DFT results

tantalum niobium titanium carbide Ta3NbTi2C6 in C2 by DFT (r2SCAN) (remark: doubtful: it includes the strain energy of another functional's geometry) → enthalpy of formation -0.88 eV/atom
hafnium zirconium oxide Hf3ZrO8 in Amm2 by DFT-PBE → a 3.609 angstrom, unit cell dimension b 7.216 angstrom, lattice parameter c 10.54 angstrom, ρ 9.133 g cm⁻³, mean nearest-neighbor separation 2.071 angstrom
lithium zinc cadmium arsenide Li4ZnCd3As4 in P-43m, P = 6 GPa by hybrid DFT (HSE06) → calculated band-gap energy 1.22 eV
TiTaMo2 in Imm2, +3% biaxial strain in the (100) plane by EAM (force field) → atomic volume 17.1 Å³ per atom